DFT (PBEsol) predicts that AgSc2Au (Fm-3m) has an electronic DOS in a window of about ±0.2 eV centered on the Fermi energy of 0.802 states/eV per atom, an average band velocity magnitude at E_F of 4.079 10⁵ m/s, a ħω_p (directional average) of 4.563 eV and an orientationally averaged ρλ figure of merit of 11.21 10⁻¹⁶ Ω m².